DFT results

Au2Mg8Sn (#8) / r2SCAN / absorption of a small sphere in water (400 to 700 nm) 11 μm²/μm³ / absorption of a small sphere in water (700 to 1350 nm) 3.6 μm²/μm³